Simulation summary

DFT-PBE predicts that Na2TaNbO6 (R3, no. 146) (remark: doubtful) has a reciprocal of the direction-averaged inverse hole effective mass of 4.687 m0.

rev-vdW-DF2 gives CsPbFBr2 (P4/mmm, no. 123) (-1.5% strain applied along the [110] axis) a reciprocal of the direction-averaged inverse hole effective mass of 0.220 m0, an elastic strain energy of 0.418 meV per atom and a σ (uniaxial, tension positive) of -0.246 GPa.

DFT-PBEsol gives ordered AlP0.8As0.2 (I-4, no. 82) ((001) in-plane biaxial strain of -1%) a reciprocal of the direction-averaged inverse hole effective mass of 0.329 m0, an elastic strain energy of 1.668 meV per atom and a half-trace of the in-plane stress tensor (compression negative) of -1.256 GPa.

WC gives ordered AlP0.5As0.5 (R3m, no. 160) a reciprocal of the direction-averaged inverse hole effective mass of 0.270 m0, an isotropic shear modulus μ (Hill approximation) of 42.09 GPa, a modulus of elasticity (Hill average) of 106.8 GPa, a second-order elastic constant C11 of 141.5 GPa and a second-order elastic constant C12 of 49.34 GPa.

revPBE gives ordered Sc0.5In0.5N (R-3m, no. 166) (+4.5% strain applied along the [1-100] axis) a reciprocal of the direction-averaged inverse hole effective mass of 0.430 m0.

DFT-PBEsol predicts that YScAlN3 (C2/m, no. 12) (remark: doubtful: the gap is so narrow that the bands may be inverted) has a reciprocal of the direction-averaged inverse hole effective mass of 0.403 m0.

revPBE predicts that ordered Ga0.875Al0.125P (P3m1, no. 156) ((0001) in-plane biaxial strain of -3%) has a reciprocal of the direction-averaged inverse hole effective mass of 0.276 m0, an elastic strain energy of 23.32 meV per atom and a half-trace of the in-plane stress tensor (compression negative) of -6.006 GPa.

DFT-PBE predicts that ordered Sn0.125Si0.875C (P3m1, no. 156) has a reciprocal of the direction-averaged inverse hole effective mass of 0.615 m0.

DFT-PBE predicts that Ba2H3NS6 (P-62m, no. 189) has a reciprocal of the direction-averaged inverse hole effective mass of 4.180 m0.

r²SCAN+rVV10 gives open-framework silicon (Si24) ((100) in-plane biaxial strain of +1.5%) a reciprocal of the direction-averaged inverse hole effective mass of 0.294 m0, an elastic strain energy of 6.340 meV per atom and a half-trace of the in-plane stress tensor (compression negative) of 3.038 GPa. In experiments on unstrained Si (Fd-3m), the hole mass is 0.55 m_e (averaged mass).

MS2 predicts that ceria (CeO2) (Fm-3m) (+2% biaxial strain in the (111) plane, other dimensions held) (remark: doubtful) has a reciprocal of the direction-averaged inverse hole effective mass of 1.445 m0.

TPSS predicts that Sr3VMnO8 (R3m, no. 160) has a reciprocal of the direction-averaged inverse hole effective mass of 3.500 m0 and a maximum site-projected spin moment of 1.552 μB.